H-terminated Si(111) with one H per top-layer Si atom, etch step Cl2(g) → Cl (on a further Si) + Cl (on its neighbour Si), with the surface's Si-Si and Si-Si parted, and Si-H formed (the first reaction of Cl2 near the Si-Si back bond of (*Si)3SiH), 1.15 nm² cell by r2SCAN+rVV10 -> r‡(Cl-Cl), bond cleaved in the reaction 2.45 angstrom, lower bound on the imaginary frequency of the transition state 345 cm^-1